Calculated properties

At the r2SCAN+rVV10 with HSE06 band edges level, a Pb-for-Ga substitution in Al1 Ga1 Sb2 (#115) (an ordered alloy, in the growth that favours it most, with chemical potentials relative to the elements of -0.07 eV for Pb and -0.41 eV for Ga) (remark: not converged with the cell's size; not checked against measurements) shows an E_form at the VBM (q = 0) of 1.11 eV.